Computed values

crystal & case & functional & remark & result \\
\hline
a-In-Zn-O (cation ratio In:Zn = 5:1) & O atom (bonded to 4 In; 3.42 Å from the defect) at an O vacancy with one H 3.7 Å away (charge -1; as H on metal; the missing O was bonded to 3 In; the metals nearest to the vacant site are In at 1.9 Å, In at 2.0 Å, In at 2.4 Å, In at 2.7 Å and Zn at 4.0 Å) & LAK on r²SCAN geometries & such values missed their lab check; a learned potential made the glass; the structure isn't a minimum in HSE06; it may ionize in a larger cell; metals trap two of the electrons, and in HSE06 such forms are almost never as stable as charge +1 & ¹⁷O quadrupolar coupling constant C_Q 1.14 MHz \\
non-crystalline In–Ga–Zn oxide with [In]:[Ga]:[Zn] = 5:1:6 & O atom (bonded to 1 In and 3 Zn at 1.93 to 2.16 Å) (the higher in coupling of 2 such), sample 6, generated by quenching, no defect introduced & DFT (r2SCAN) & such values missed their lab check; a learned potential made the glass & ¹⁷O quadrupolar coupling constant C_Q 2.51 MHz; EFG asymmetry parameter η 0.49 \\
a-Ga$_2$O$_3$ & O atom (bonded to 3 Ga at 1.85 to 1.92 Å), sample 5, generated by quenching, no defect introduced & HSE06 on r²SCAN geometries & such values missed their lab check; a learned potential made the glass & ¹⁷O quadrupolar coupling constant C_Q 5.89 MHz \\
a-Ga-Zn-O (cation ratio Ga:Zn = 1:1) & O atom (bonded to 2 Ga and 1 Zn; 2.50 Å from the defect) at interstitial H (charge -1; as H on metal; nearest metals Zn at 1.7 Å, Zn at 1.7 Å, Zn at 2.8 Å, Zn at 3.1 Å and Ga at 3.2 Å) & LAK on r²SCAN geometries & such values missed their lab check; a learned potential made the glass; usually not the lowest form at this charge & ¹⁷O quadrupolar coupling constant C_Q 5.16 MHz \\
a-In-Ga-O (cation ratio In:Ga = 2:1) & O atom (bonded to 2 In and 1 Ga; 2.39 Å from the defect) at interstitial H (charge -1; as a hydroxyl; nearest metals Ga at 2.4 Å, In at 2.6 Å, Ga at 2.8 Å, In at 3.0 Å and In at 3.1 Å) & LAK on r²SCAN geometries & such values missed their lab check; a learned potential made the glass; metals trap two of the electrons, and in HSE06 such forms are almost never as stable as charge +1 & ¹⁷O quadrupolar coupling constant C_Q 4.89 MHz \\
non-crystalline In–Ga–Zn oxide with [In]:[Ga]:[Zn] = 1:4:1 & O atom (neighbours Ga at 1.81 Å (which has 4 O), Zn at 1.88 Å (4 O), Zn at 2.05 Å (4 O); 2.63 Å from the defect) at an O vacancy (charge +2; the missing O was bonded to 2 In and 1 Ga; nearest metals In at 2.3 Å, Ga at 2.7 Å, In at 2.8 Å, Ga at 3.1 Å and Ga at 3.3 Å) & DFT (r2SCAN) & such values missed their lab check; a learned potential made the glass & ¹⁷O quadrupolar coupling constant C_Q -5.14 MHz; EFG asymmetry parameter η 0.72 \\
non-crystalline In–Ga–Zn oxide with [In]:[Ga]:[Zn] = 1:3:2 & O atom (bonded to 2 In and 1 Ga; 2.23 Å from the defect) at an O vacancy (charge +2; the missing O was bonded to 2 Ga; nearest metals Ga at 1.6 Å, Ga at 2.7 Å, Zn at 2.8 Å, Ga at 3.1 Å and In at 3.5 Å) & LAK on r²SCAN geometries & such values missed their lab check; a learned potential made the glass; includes a lasting rearrangement of the glass & ¹⁷O quadrupolar coupling constant C_Q 4.77 MHz \\
non-crystalline In–Ga–Zn oxide with [In]:[Ga]:[Zn] = 10:1:1 & O atom (bonded to 3 In and 1 Zn; 2.64 Å from the defect) at interstitial H (charge -1; as H on metal; nearest metals In at 1.8 Å, Zn at 2.2 Å, In at 2.8 Å, In at 3.2 Å and In at 3.2 Å) & HSE06 on r²SCAN geometries & such values missed their lab check; a learned potential made the glass; usually not the lowest form at this charge; includes a lasting rearrangement of the glass & ¹⁷O quadrupolar coupling constant C_Q 1.93 MHz \\
a-In-Ga-O (cation ratio In:Ga = 1:5) & O atom (bonded to 3 Ga at 1.84 to 1.87 Å), sample 6, generated by quenching, no defect introduced & HSE06 on r²SCAN geometries & such values missed their lab check; a learned potential made the glass & ¹⁷O quadrupolar coupling constant C_Q 5.01 MHz \\
a-In-Zn-O (cation ratio In:Zn = 1:1) & O atom (bonded to 3 In and 1 Zn; 3.03 Å from the defect) at an O vacancy with one H 4.6 Å away (charge -1; as H on metal; the missing O was bonded to 3 In and 1 Zn; the metals nearest to the vacant site are In at 1.7 Å, In at 2.3 Å, In at 2.5 Å, In at 2.5 Å and Zn at 3.5 Å) & HSE06 on r²SCAN geometries & such values missed their lab check; a learned potential made the glass; it may ionize in a larger cell; metals trap two of the electrons, and in HSE06 such forms are almost never as stable as charge +1 & ¹⁷O quadrupolar coupling constant C_Q 4.33 MHz \\
amorphous Ga-Zn oxide (Ga:Zn = 2:1) & O atom (bonded to 3 Ga; 2.63 Å from the defect) at an O vacancy (charge +2; the missing O was bonded to 2 Ga and 1 Zn; nearest metals Ga at 2.0 Å, Ga at 2.4 Å, Zn at 2.9 Å, Ga at 3.0 Å and Zn at 3.7 Å) & LAK on r²SCAN geometries & such values missed their lab check; a learned potential made the glass; includes a lasting rearrangement of the glass & ¹⁷O quadrupolar coupling constant C_Q 5.60 MHz \\
amorphous In-Ga oxide (In:Ga = 1:1) & O atom (bonded to 2 In and 1 Ga; 2.86 Å from the defect) at an O vacancy (charge +2; the missing O was bonded to 2 In and 1 Ga; nearest metals In at 2.1 Å, In at 2.7 Å, Ga at 3.0 Å, Ga at 3.0 Å and Ga at 3.2 Å) & LAK on r²SCAN geometries & such values missed their lab check; a learned potential made the glass; includes a lasting rearrangement of the glass & ¹⁷O quadrupolar coupling constant C_Q 5.37 MHz \\